1. trigonal potassium cadmium yttrium fluoride (KCdYF₆) in P312: optB88-vdW cell volume per atom 18.1 Å³ per atom